Calculated properties

| formula | space group | case | theory | remark | result |
|---|---|---|---|---|---|
| CuGa3P2Se2 | #115 | - | a model fitted to full electron-phonon transport (PBEsol, on bands fitted to HSE06's, with spin-orbit coupling) | not converged | n-type PF_max (averaged over directions, model fitted to full electron-phonon matrix elements) 16 μW/(cm K²) |
| Ba3CuZn3 | Imm2 | - | r2SCAN, for the best-conducting or the mean polarisation | - | lowest plasmon energy ħω_p (highest-conductivity or averaged polarization) 7.40 eV |
| Sc4Sb3Te | P63/mmc | - | r2SCAN+rVV10 | - | intermediate principal plasma energy normalized to the largest 1; α_sol (flat surface) 58 %; T_vis (daylight, 200 nm thick film) 0.00 %; negative of the ratio of the real to the imaginary part of the permittivity at 555 nm 0.00; reflectivity at 555 nm 42 %; polarised reflectance contrast ΔR at 555 nm 0 points |
| ordered HgTe0.75S0.25 | #215 | (110)-oriented surface | DFT (r2SCAN) | - | surface formation energy 0.14 J/m² |